Computed values

Calculations on C₄H₁₂Br₄FeP [F4̄3m, cubic] (under 1 GPa pressure) with HISS yield a calculated bandgap of 3.5 eV.